Calculated properties

Formula, Symmetry, Case, Functional, Remark, Result
ordered Ga0.5Al0.5P0.5Sb0.5, P3m1, -, PET-MAD-S 1.6 (machine-learned potential), -, shear modulus (Hill average) 33.71 GPa; Young's modulus (Hill average) 85.11 GPa; elastic constant C11 102.0 GPa; elastic constant C12 38.30 GPa; elastic constant C13 30.24 GPa; elastic constant C33 138.7 GPa
Cu2SiTe4, I-42m, -, MACE-MPA-0 (machine-learned potential), -, shear modulus (Hill average) 8.50 GPa; Young's modulus (Hill average) 22.91 GPa; elastic constant C11 31.05 GPa; elastic constant C12 22.05 GPa; elastic constant C13 21.26 GPa; elastic constant C33 34.57 GPa
Be4FeSi, F-43m, -, DFT (PBEsol), -, shear modulus (Hill average) 159.4 GPa; Young's modulus (Hill average) 369.6 GPa; elastic constant C11 428.0 GPa; elastic constant C12 57.36 GPa; elastic constant C44 144.1 GPa
Ni7Cu2, P-62m, -, EAM (force field), -, shear modulus (Hill average) 50.12 GPa; Young's modulus (Hill average) 133.0 GPa; elastic constant C11 203.1 GPa; elastic constant C12 91.77 GPa; elastic constant C13 67.64 GPa; elastic constant C33 295.2 GPa
Mg2CoAl, P63/mmc, on the lattice of Mg2PtAl, PET-OMat-S (machine-learned potential), -, shear modulus (Hill average) 28.70 GPa; Young's modulus (Hill average) 73.21 GPa; elastic constant C11 96.18 GPa; elastic constant C12 48.87 GPa; elastic constant C13 34.07 GPa; elastic constant C33 72.37 GPa
Nb4W5Mo, P4/mmm, -, PET-OMat-S (machine-learned potential), -, shear modulus (Hill average) 73.94 GPa; Young's modulus (Hill average) 200.9 GPa; elastic constant C11 373.2 GPa; elastic constant C12 170.8 GPa; elastic constant C13 169.2 GPa; elastic constant C33 366.0 GPa
Nb8Si, I4/mmm, -, MACE-MPA-0 (machine-learned potential), doubtful: the cell is unstable against strain in DFT, shear modulus (Hill average) 31.74 GPa; Young's modulus (Hill average) 89.90 GPa; elastic constant C11 217.6 GPa; elastic constant C12 181.7 GPa; elastic constant C13 137.1 GPa; elastic constant C33 262.1 GPa
MoNi7, P-6m2, -, EAM (force field), -, shear modulus (Hill average) 43.74 GPa; Young's modulus (Hill average) 119.7 GPa; elastic constant C11 232.1 GPa; elastic constant C12 179.3 GPa; elastic constant C13 69.82 GPa; elastic constant C33 269.0 GPa